Simulation summary

When Na_i at the (0001) quadruple Shockley-type stacking fault (4,4) in SiC [P63mc] (4H polytype, Zhdanov notation read towards the Si face, charge state +1) is calculated with r²SCAN (VASP) (remark: not checked against measurements; uncertain by about 0.01 eV from the potential step across the fault), the ΔE_seg (most stable site in or adjacent to the polar fault vs. the side where the guest is lower in energy, < 0 if bound) is 0.125 eV.